Computed values

PBEsol predicts that the band of the bend of OH bonded to two Hf (the highest in wavenumber of 6 such; one mode per cell) on amorphous HfO₂ with 6.7 OH/nm² (A_cell = 1.2 nm²) (remark: such values missed their lab check in r2SCAN+rVV10; one small patch, and a learned potential made the glass) has a harmonic wavenumber of 1293 1/cm.
rev-vdW-DF2 gives the band of the symmetric N-C stretch of CH3 bonded to N (3 modes per cell) at the reacting site after the step Zr-O-H* + Hf(NMe2)4 → Zr-O-Hf(NMe2)3* + HNMe2 (earlier: ZrCl4 binds at O-H and loses Cl as HCl, then H2O replaces the grafted group's Cl with OH, releasing HCl (three times)) on α-cristobalite SiO2(101) with 4.9 single silanols per nm² (1.6 nm² cell) (remark: such values missed their lab check in r2SCAN+rVV10; the product may have lower forms) an intensity-weighted mean harmonic frequency of 954 1/cm.